Calculated properties

Compound & Space group & Case & Theory & Remark & Result \\
\hline
BaSr₂MgO & P4/mmm & - & WC & - & calculated band gap 0.00 eV \\
Be₃ZnSe₄ & P4̄3m & at 10 GPa & PET-OMat-S (machine-learned potential) & without LO-TO splitting & highest zone-center phonon frequency 612 cm-1 \\